Computed values

zinc-blende GeSi, interstitial H atom paired with an interstitial O atom, an ordered alloy, charge 0, spin 1/2, about Cs symmetry, nucleus: Ge with 4 Si at 2.40 Å, 3.85 Å from the atom with the most spin / PBEsol on HSE06 geometries (remark: this charge is never the stable one) / local spin population from Voronoi analysis: 0.044 electrons
surface reaction HCOOH* + Cl* ⟶ HCOO* + HCl* on the Ru(0001) slab / harmonic transition-state theory on r²SCAN+rVV10//rev-vdW-DF2 (remark: the same calculation in rev-vdW-DF2 missed its lab check on barriers) / log10 of the forward rate constant in site⁻¹ s⁻¹ at 200 °C and unit coverages: 3.2 / log10 of the forward rate constant in site⁻¹ s⁻¹ at 300 °C and unit coverages: 4.8 / log10 of the forward rate constant in site⁻¹ s⁻¹ at 400 °C and unit coverages: 5.9 / base-10 logarithm of the per-site reverse rate constant in s⁻¹ at 300 °C and unit coverages: 11.5
wurtzite AlN [P63mc], Cd on Al's site, net spin 1 μB at charge 0 and 0 μB at charge -1 / DD-r²SCAN (remark: such values missed their lab check) / vertical emission energy for radiative electron capture at charge state 0: 4.48 eV / Franck-Condon photoionization energy for electron release from charge -1: 5.78 eV / vertical photoluminescence energy for hole capture at charge -1: 0.86 eV / E_abs for hole photoemission to the valence band from q = 0 (vertical): 2.17 eV
gaseous SiMe2Br⁻, singlet, anion of: bromodimethylsilicon / ωB97X-D3(BJ) / Hirshfeld charge on Si: -0.12 e / Hirshfeld fragment charge per coordinated methyl group: -0.25 e / Hirshfeld charge on Br: -0.37 e
the aqueous cleavage of the Si-Si bond of SiH(OSiH3)(SiH3)-SiH3 (a cluster model of silicon's native oxide) by water, 3 further explicit waters, in pure water, associative path / PBE0-D3(BJ)/SMD//B3LYP-D4 (remark: this method missed its lab check) / free energy of the pre-reaction complex with respect to the isolated reactants at 25 °C: 22.7 kJ/mol / ΔG_TS1 relative to the sum of the isolated reactants (Si–O bond making, T = 25 °C): 87.6 kJ/mol / G(first intermediate, adduct) − G(separated reactants) at 25 °C: 82.2 kJ/mol / Gibbs free energy of the second intermediate (adduct) relative to the separated reactants at 25 °C: 86.4 kJ/mol / Gibbs energy of the third transition state relative to the separated reactants (Si-Si breaks and 2 H transfers, 25 °C): 105.7 kJ/mol / ΔGPC relative to isolated reactants (T = 25 °C): -60.4 kJ/mol
M-phase (P21/c) ZrO2 (-111) film with 6 layers of metal ions and vacuum on both sides, with 2 H2O taken up on each face per 44 Å² cell / one-shot HSE06 on r²SCAN+rVV10 orbitals and geometries (remark: this method missed its lab check; sensitive to the arrangement of H; the k-mesh can miss a band edge) / mean bulk-based ionization potential (IP) of the top and bottom surfaces: 7.35 eV
aluminum segregated at the Cu(111)∥C-terminated 3C-SiC(-1-1-1) coincidence interface, one solute atom per 0.72 nm², matched at 13:9 surface cells, rotated by 13.9°, SiC strained by -1.4% and -1.4% / RPBE (remark: the same calculation in r2SCAN missed its lab check; an idealized interface, with no sites tried inside the SiC; includes a transfer of charge that parted faces wouldn't have) / free-surface minus interface segregation energy per solute atom (Rice-Wang, negative = embrittling), with the solute on the SiC fracture surface: -1.25 eV
heavily bismuth-doped GaAs (F-43m, 1.4×10²¹ dopant atoms/cm³ on 6.25% of the arsenic sites), periodic array of neutral dopants, at the undoped r2SCAN lattice, no spin-orbit coupling / LAK on r²SCAN geometries (remark: not checked against measurements) / v_doped/v_undoped (conduction band velocity, supercell folding corrected, at the filling level for one electron per dopant): 1.02 / unfolded CB spectral weight at EF assuming 1 e⁻ per dopant: 96 % / projection of the conduction band onto Bi atoms at the Fermi energy for one electron per dopant atom: 2.2 % / contribution of the replaced host atom to the conduction band before doping, at the Fermi level for one electron per dopant: 2.4 %
F at the Σ11 STGB (boundary plane (113), tilt axis [1-10]) in fcc Rh, substituting for Rh, 1.19 solute atoms per nm² / r²SCAN / shortest F–Rh interatomic distance: 2.10 Å / Bader partial charge on the F solute: -0.68 e / additional expansion perpendicular to the boundary plane vs. the clean boundary: -0.01 Å
the gas-phase reaction BCl2(StBu) → BCl2 + StBu / a collision-limit estimate on r²SCAN-D4//PBE0-D3(BJ) (remark: not checked against measurements) / log10 of the upper-bound first-order rate constant (s⁻¹) in the high-pressure limit at 200 °C: -25.3 / log10 of the upper-bound first-order rate constant (s⁻¹) in the high-pressure limit at 300 °C: -17.5 / log10 of the upper-bound first-order rate constant (s⁻¹) in the high-pressure limit at 400 °C: -12.0
P substituting for Al at the Σ5 (210)[001] symmetric tilt grain boundary in L12 Al3Sc, 2.68 solute atoms per nm² / r²SCAN + Landauer transport (remark: this method missed its lab check on pure metals' clean boundaries; may not be converged) / solute contribution to the specific grain boundary resistance: 0.5 fΩ m² / ASR (area-specific resistance): 2.04 fΩ m² / R̄: 54.0 % / area-normalized Landauer conductance: 0.2648 ×10¹⁵ S/m²
non-crystalline In–Ga–Zn oxide with [In]:[Ga]:[Zn] = 5:1:6, In atom (bonded to 6 O; 2.56 Å from the defect) at interstitial H (charge -1; as a hydroxyl; nearest metals In at 2.5 Å, In at 2.6 Å, Zn at 2.6 Å, Zn at 2.7 Å and In at 2.9 Å) / LAK on r²SCAN geometries (remark: such values missed their lab check, which had only other elements; a learned potential made the glass; it may ionize in a larger cell; metals trap two of the electrons, and in HSE06 such forms are almost never as stable as charge +1; includes a lasting rearrangement of the glass) / ¹¹⁵In quadrupolar coupling constant C_Q: 271 MHz
low quartz (silica), native Si interstitial, net spin 0 μB at charge +2 and 1 μB at charge +1, in a metastable form at charge +2 / HISS (remark: such values missed their lab check) / relaxation energy in charge state +2, from the equilibrium geometry of charge state +1: 2.60 eV / relaxation energy in charge state +1, from the equilibrium geometry of charge state +2: 2.66 eV
reaction CFCl(g) + e⁻ → CF⁺(g) + Cl(g) + 2e⁻ / r²SCAN-D4//ωB97X-D3(BJ) / thermodynamic energy threshold E_thr at 0 K: 12.94 eV
pseudomorphic Al on Pt(100) / r²SCAN+rVV10 / ε = (a∥ − a0)/a0, with a0 from the film's own fcc (100): -1.6 %
ScPdSi [Pnma], r2SCAN structure, axes b < a < c / LAK / Fermi velocity averaged over the Fermi surface: 3.69 ×10⁵ m/s
H-covered Si(001)-2×1 with unrebonded SB steps, reaction SiCl2(g) + H* → SiHCl2* (insertion in a surface bond) at a surface Si atom at a step's edge, 4.73 nm² cell / r²SCAN+rVV10 / zero-point energy correction to the activation energy from the adsorbed state: 0.01 eV / ΔZPE of the transition state relative to the separated reactants: 0.02 eV / change in zero-point energy on adsorption, before reaction: 0.01 eV / ZPE correction to the reaction energy, separated reactants → product: 0.08 eV
trimolybdenum silicide [Pm-3n], randomly distributed Mo vacancies, 12.0 per 100 lattice sites, or 16% of the Mo sites / PBEsol / root mean square deviation (RMSD) of atomic positions from the lattice sites: 0.12 Å / largest principal strain against the perfect crystal at equal volume (in any cell, uncertain by up to 2 points): 1.3 %
tantalum [Im-3m], shear displacement by [001] across the (110) plane / RPBE on r²SCAN geometries (remark: not checked against measurements) / γ_usf with in-plane atomic positions held fixed and relaxation along the plane normal: 1590 mJ/m²
bare m-HfO2(-111), reaction Hf(NEtMe)4 → Hf(NEtMe)3* + NEtMe* (dissociative adsorption), 1.31 nm² cell / rev-vdW-DF2//r²SCAN+rVV10 (remark: r2SCAN+rVV10 missed its lab check on barriers; a higher saddle may lie on the way; a lower path may exist; a more strongly bound state lies off this path; crowded by its periodic images; the saddle covers only a later part of the step) / transition-state energy relative to the adsorbed state: 0.66 eV / ΔE‡_overall, largest rise from any state to a subsequent one: 0.66 eV
diamond-cubic Ge [Fd-3m], vacancy of Ge next to interstitial F, at the measured lattice, charge -2, spin 1/2, about C1 symmetry, nucleus: F with 1 Ge at 1.80 Å, part of the defect, 2.6 Å from the atom with the most spin / HSE06 (remark: probably depends on the cell's size; sensitive to the k-mesh; in a test radical the isotropic part was over 25% off the all-electron value) / Fermi contact hyperfine constant for ¹⁹F: 25.1 MHz / anisotropic ¹⁹F hyperfine constant b (A∥ = a + 2b): 20.2 MHz
CH3CC(ads) → CH2CC(ads) + H(ads) on Si-terminated tetragonal MoSi2(112) / harmonic transition-state theory on rev-vdW-DF2 (remark: this method missed its lab check on barriers; the surface itself rearranges) / log10 of the forward rate coefficient in s⁻¹ at 200 °C: -4.1 / log10 of the forward rate coefficient in s⁻¹ at 300 °C: -1.1 / log10 of the forward rate coefficient in s⁻¹ at 400 °C: 1.0 / base-10 logarithm of the per-site reverse rate constant in s⁻¹ at 300 °C and unit coverages: 1.8
the gas-phase dissociative electron attachment e⁻ + B(CF3)2 → B(CF3) + CF3⁻ / PBE0-D3(BJ)//ωB97X-D3(BJ) (remark: not checked against measurements) / thermodynamic energy threshold E_thr at 0 K: 1.96 eV
bare (0001) surface of α-Al2O3, ordered monolayer of the thiol C10H5F17S (R-SH → RS* + H*, R = 1H,1H,2H,2H-perfluorodecyl, H* on a surface anion), 3.41 molecules per nm², 2 per cell / r²SCAN+rVV10 on rev-vdW-DF2 geometries (remark: not checked against measurements) / per-molecule reaction energy ΔEr (from the uncoated surface and gaseous reactant, ΔEr < 0 favorable): -2.52 eV